Calculated properties

r²SCAN run on cubic Laves phase HoRh2 finished: D(E_F) = 0.48 per eV per atom
r²SCAN run on Dion–Jacobson layered perovskite CsBa2Nb3O10 finished: mean net atomic charge of Cs from Bader analysis = 0.91 e, mean net atomic charge of Ba from Bader analysis = 1.59 e, mean net atomic charge of Nb from Bader analysis = 2.81 e, mean net atomic charge of O from Bader analysis = -1.25 e
r²SCAN run on Hf2PtAu3 in P4mm finished: mean net atomic charge of Hf from Bader analysis = 1.92 e, mean net atomic charge of Pt from Bader analysis = -1.14 e, mean net atomic charge of Au from Bader analysis = -0.90 e
r2SCAN+rVV10 run on Ca3ScTe4 in Cmmm, No. 65 finished: modulus of elasticity in shear = 30.6 GPa, modulus of elasticity = 75.2 GPa, Poisson ratio = 0.23, crystal density = 4.70 g/cc, inverse volume compressibility = 46.2 GPa, universal anisotropy = 0.90